Computed values

[PET-MAD, by classical dynamics] Ba3AlSnF5 (R-3m), element: F, temperature: 800, vacancies: 0: activation energy of fluorine self-diffusion in the pristine crystal from universal-potential molecular dynamics = 1.25 eV